{"compound": "SrHf₂CoP₄", "space_group": "C2/m", "method": "DFT-r2SCAN", "V/N [Å³ per atom]": 19.6}